We ran DFT-PBEsol on Au2AgPd4 (space group No. 15) and found that its volume is 15.5 Å³/atom.
We ran SevenNet-0 (machine-learned potential) on Pt5Pd3 (space group R-3m) and found that its lowest optical phonon at the zone centre (negative if imaginary) is 51.80 cm⁻¹.
We ran rVV10 on MoW3S6Se2 (space group No. 156) and found that its volume is 19.2 Å³/atom.
When Li2ZnGeTe4 (space group I-42m) is calculated with DFT (r2SCAN), the formation energy is -0.60 eV/atom.